First-principles data

Within HSE06 on r²SCAN geometries, an O atom (bonded to 2 In and 2 Ga; to 1 In and 2 Ga without the defect; 3.84 Å from the defect) at interstitial H (charge -1; as a hydroxyl; nearest metals In at 2.4 Å, In at 2.5 Å, Zn at 2.6 Å, Zn at 2.8 Å and Ga at 3.1 Å) in low-density amorphous InGaZnO4 (5.24 g/cm³) (remark: such values missed their lab check; a learned potential made the glass; metals trap two of the electrons, and in HSE06 such forms are almost never as stable as charge +1; includes a lasting rearrangement of the glass) is found to have a ¹⁷O quadrupolar coupling constant C_Q of -4.79 MHz.